First-principles data

CsSnBr3 [P4/mbm] by r2SCAN+rVV10 => total magnetic moment per atom 0.0 Bohr magnetons per atom